Simulation summary

| crystal | space group | system | method | computed band gap [eV] |
|---|---|---|---|---|
| Al1 Be1 Ga1 Te4 | No. 82 | -0.8% biaxial strain in the (001) plane | GW (G₀W₀@PBEsol) | 1.75 |